Calculated properties

- Cu₂P₇ in C2/m: rev-vdW-DF2 shortest Cu-P distance 2.258 Å, shortest P-P distance 2.196 Å